Simulation summary

Task: estimate the r²SCAN+rVV10 result for Aea2 Si2CN4(100) on Pnna GeAsSe(001).
Answer: ideal work of separation (W$_{sep}$) 0.28 J/m2, minimum atom–atom distance between film and substrate 1.87 Å and interface dipole 0.36 eV

Q: What does r²SCAN+rVV10 give for FePd(001) on Gd$_3$BiO$_3$(100) (remark: this method failed a lab check: work of separation)?
A: The ideal work of separation (W$_{sep}$) is 2.04 J/m2.

Q: What does r²SCAN+rVV10 give for Na$_3$Sb(0001) on InGaN$_2$(100) [wurtzite (11-20)]?
A: The ideal work of separation (W$_{sep}$) is 0.95 J/m2, the minimum atom–atom distance between film and substrate is 2.21 Å and the interface dipole is -1.85 eV.

Q: What does r²SCAN+rVV10 give for MgB$_2$(10-10) on AgInS$_2$(101) (remark: this method failed a lab check: work of separation)?
A: The ideal work of separation (W$_{sep}$) is 1.47 J/m2.

Task: estimate the r²SCAN+rVV10 result for Mo$_3$Al$_2$C(100) on RuGe(100) (remark: this method failed a lab check: work of separation).
Answer: ideal work of separation (W$_{sep}$) 4.00 J/m2

Task: estimate the r²SCAN+rVV10 result for WB(001) on La$_2$SiO$_5$(010) (remark: this method failed a lab check: work of separation).
Answer: ideal work of separation (W$_{sep}$) 1.02 J/m2

Q: What does r²SCAN+rVV10 give for TlBiTe$_2$(0001) on KSmS$_2$(10-14)?
A: The ideal work of separation (W$_{sep}$) is 0.26 J/m2, the minimum atom–atom distance between film and substrate is 3.15 Å and the interface dipole is 0.14 eV.

Q: What does r²SCAN+rVV10 give for RuAl(100) on InSe(0001) [P6$_3$/mmc] (remark: this method failed a lab check: work of separation)?
A: The ideal work of separation (W$_{sep}$) is 1.85 J/m2.

Task: estimate the r²SCAN+rVV10 result for rhombohedral Ga$_2$O$_3$(0001) on RuP$_2$(010).
Answer: ideal work of separation (W$_{sep}$) 0.54 J/m2, minimum atom–atom distance between film and substrate 1.64 Å and interface dipole -1.61 eV

Q: What does r²SCAN+rVV10 give for Au(110) on GaF$_3$(10-14) (remark: this method failed a lab check: work of separation)?
A: The ideal work of separation (W$_{sep}$) is 0.62 J/m2.

Task: estimate the r²SCAN+rVV10 result for ScAl$_3$(100) on rhombohedral InSe(0001) (remark: this method failed a lab check: work of separation).
Answer: ideal work of separation (W$_{sep}$) 0.69 J/m2

Task: estimate the r²SCAN+rVV10 result for CuZn(110) on top of C(111) (diamond type) (remark: this method failed its lab check).
Answer: separation work 1.01 J/m2, effective work of adhesion min(W$_{sep}$, 2γ_metal) 1.01 J/m2 and contact angle 112 °

Task: estimate the r²SCAN+rVV10 result for Au(110) on BaMgF$_4$(010) (remark: this method failed a lab check: work of separation).
Answer: ideal work of separation (W$_{sep}$) 0.47 J/m2

Q: What does r²SCAN+rVV10 give for NiAl(110) on top of antifluorite-type Na$_2$O(111) (remark: this method failed its lab check)?
A: The separation work is 0.49 J/m2, the effective work of adhesion min(W$_{sep}$, 2γ_metal) is 0.49 J/m2 and the contact angle is 139 °.

Task: estimate the r²SCAN+rVV10 result for Ag$_2$F(10-10) on Ta$_2$N(11-2-1).
Answer: ideal work of separation (W$_{sep}$) 2.92 J/m2, minimum atom–atom distance between film and substrate 1.97 Å and V$_{CPD}$ 0.60 eV

Task: estimate the r²SCAN+rVV10 result for Au(111) on HfS$_2$(0001) (remark: this method failed a lab check: work of separation).
Answer: ideal work of separation (W$_{sep}$) 0.51 J/m2

Q: What does r²SCAN+rVV10 give for Nb$_2$Se(001) on SrAgP(10-12) (remark: this method failed a lab check: work of separation)?
A: The ideal work of separation (W$_{sep}$) is 1.04 J/m2.

Task: estimate the r²SCAN+rVV10 result for TiB$_2$(10-11) on VS$_4$(11-1) (remark: this method failed a lab check: work of separation).
Answer: ideal work of separation (W$_{sep}$) 2.09 J/m2

Q: What does r²SCAN+rVV10 give for In(101) on N-ended Ta2N(−12−11) (ε-Fe2N structure)?
A: The separation work is 1.85 J/m2, the effective work of adhesion min(W$_{sep}$, 2γ_metal) is 1.03 J/m2, the contact angle is 0 ° and the metal–substrate distance is 1.68 Å.

Task: estimate the r²SCAN+rVV10 result for Fe$_3$O$_4$(111) on Cu$_2$MgSiS$_4$(110) (remark: this method failed a lab check: work of separation).
Answer: ideal work of separation (W$_{sep}$) 1.07 J/m2

Task: estimate the r²SCAN+rVV10 result for CuZn(110) on top of delafossite-type CuAlO$_2$(01−12) (remark: this method failed its lab check).
Answer: separation work 0.97 J/m2, effective work of adhesion min(W$_{sep}$, 2γ_metal) 0.97 J/m2 and contact angle 113 °

Q: What does r²SCAN+rVV10 give for CuZn(110) on TaN-ended Ta2N(−12−11) (ε-Fe2N structure)?
A: The separation work is 3.08 J/m2, the effective work of adhesion min(W$_{sep}$, 2γ_metal) is 3.08 J/m2, the contact angle is 25 ° and the metal–substrate distance is 2.09 Å.

Q: What does r²SCAN+rVV10 give for CuAl(001) on TiGe$_2$(111)?
A: The ideal work of separation (W$_{sep}$) is 2.36 J/m2, the minimum atom–atom distance between film and substrate is 2.34 Å and the V$_{CPD}$ is -0.03 eV.

Q: What does r²SCAN+rVV10 give for Rb$_2$PtS$_2$(011) on hexagonal CdS(10-10)?
A: The ideal work of separation (W$_{sep}$) is 0.44 J/m2, the minimum atom–atom distance between film and substrate is 2.60 Å and the interface dipole is -1.79 eV.

Task: estimate the r²SCAN+rVV10 result for SrTl(111) on Sb$_2$Te(0001).
Answer: ideal work of separation (W$_{sep}$) 1.40 J/m2, minimum atom–atom distance between film and substrate 2.96 Å and V$_{CPD}$ -1.92 eV

Q: What does r²SCAN+rVV10 give for Mo$_2$N(001) on Ge$_2$As$_2$Te$_5$(0001) (remark: this method failed a lab check: work of separation)?
A: The ideal work of separation (W$_{sep}$) is 1.51 J/m2.

Task: estimate the r²SCAN+rVV10 result for I4/mcm Ir3Si(001) on P63mc CdSe(11-20) (remark: this method failed a lab check: work of separation).
Answer: ideal work of separation (W$_{sep}$) 2.28 J/m2

Q: What does r²SCAN+rVV10 give for AlB2-type YSi$_2$(11-20) on Ta$_6$S(001)?
A: The ideal work of separation (W$_{sep}$) is 3.97 J/m2, the minimum atom–atom distance between film and substrate is 2.52 Å and the V$_{CPD}$ is 0.07 eV.

Q: What does r²SCAN+rVV10 give for LaRu$_2$(100) on Hf$_3$Ge(100)?
A: The ideal work of separation (W$_{sep}$) is 4.31 J/m2, the minimum atom–atom distance between film and substrate is 2.46 Å and the V$_{CPD}$ is 0.05 eV.

Task: estimate the r²SCAN+rVV10 result for CdSnP$_2$(110) on ZnSnAs$_2$(110).
Answer: ideal work of adhesion 1.63 J/m2, d$_{min}$ across the interface 2.37 Å and interface dipole 0.04 eV

Q: What does r²SCAN+rVV10 give for P-6m2 WN(10-10) on I23 Bi12SiO20(110) (remark: this method failed a lab check: work of separation)?
A: The ideal work of separation (W$_{sep}$) is 0.42 J/m2.

Task: estimate the r²SCAN+rVV10 result for W$_2$C(010) on BaCO$_3$(100) (remark: this method failed a lab check: work of separation).
Answer: ideal work of separation (W$_{sep}$) 1.42 J/m2